First-principles data

Q: What does DFT (LDA) give for zinc- and hafnium-codoped wurtzite AlN, with 16.7% and 16.7% of cation sites occupied, respectively ((0001) film at 0% biaxial strain, one quasi-random Al32Zn8Hf8N48 cell, single domain) (remark: not checked against measurements)?
A: The piezoelectric modulus e$_{33}$ is 2.32 C/m², the piezoelectric modulus e$_{31}$ is -0.72 C/m², the piezoelectric modulus e$_{15}$ is -0.34 C/m² and the e$_{31}$,f is -1.91 C/m².